Computed values

crystal & space group & method & refractive index in the long-wavelength limit & electronic part of the relative permittivity (ε$_{el}$) & n at 589 nm & long-wavelength refractive-index anisotropy & optical birefringence at 589 nm & Abbe value \\
\hline
Na$_{2}$SrMg(PO$_{4}$)$_{2}$ & P2$_{1}$/c, No. 14 & r2SCAN shifted to the HSE06 gap & 1.61 & 2.60 & 1.62 & 0.009 & 0.009 & 81 \\